Q: What does detailed balance with unit sticking on r²SCAN+rVV10//rev-vdW-DF2 give for SiCl2I2 on Si-terminated NbSi2(10-12) (remark: the same calculation in rev-vdW-DF2 missed its lab check on binding energies)?
A: The desorption rate constant at 200 °C, log10(k/s⁻¹) is 10.6, the desorption rate constant at 300 °C, log10(k/s⁻¹) is 11.7 and the desorption rate constant at 400 °C, log10(k/s⁻¹) is 12.4.

Q: What does detailed balance with unit sticking on optB88-vdW//rev-vdW-DF2 give for HF adsorbed on the Rh(211) surface (remark: the same calculation in rev-vdW-DF2 missed its lab check on binding energies)?
A: The desorption rate constant at 200 °C, log10(k/s⁻¹) is 10.6, the desorption rate constant at 300 °C, log10(k/s⁻¹) is 11.1 and the desorption rate constant at 400 °C, log10(k/s⁻¹) is 11.5.

Task: estimate the detailed balance with unit sticking on rev-vdW-DF2 result for CH3I(ads) on CoAl(110) with Al/Co termination (remark: this method missed its lab check on binding energies).
Answer: desorption rate constant at 200 °C, log10(k/s⁻¹) 5.1, desorption rate constant at 300 °C, log10(k/s⁻¹) 6.8 and desorption rate constant at 400 °C, log10(k/s⁻¹) 8.0

Task: estimate the detailed balance with unit sticking on r²SCAN+rVV10//rev-vdW-DF2 result for TiCl4 on Al-terminated Al3Ti(110) (remark: the same calculation in rev-vdW-DF2 missed its lab check on binding energies).
Answer: desorption rate constant at 200 °C, log10(k/s⁻¹) -8.2, desorption rate constant at 300 °C, log10(k/s⁻¹) -3.8 and desorption rate constant at 400 °C, log10(k/s⁻¹) -0.7